* Zn<sub>2</sub>Pd<sub>2</sub>MgBa (space group P-3m1, no. 164): r²SCAN min. optical phonon freq. at Γ (imag. as negative) 59.88 cm-1
* Ga<sub>2</sub>MgSe<sub>4</sub> (space group P-42m, no. 111): PET-OMAD-S+D3(BJ) (machine-learned potential) min. optical phonon freq. at Γ (imag. as negative) 74.79 cm-1